We ran r²SCAN+rVV10 on the reaction C2H5* → H* + C2H4(g) (β-hydride elimination; the group's β H atom goes to a surface Sb atom that is three or more bonds from its site) at two bonded surface atoms (Ga-C2H5 and bare Sb) on otherwise clean GaSb(110) (1.58 nm² cell) and found that its d(H–Sb) at the TS (bond formed) is 1.76 Å, its d(C–H) at the TS (bond cleaved) is 2.04 Å, its TS bond length of the shorter of the two Ga–C bonds that are cleaved is 2.08 Å, its TS bond length of the longer of the two Ga–C bonds that are cleaved is 3.08 Å and its lower bound on the imaginary frequency of the transition state is 90 cm-1.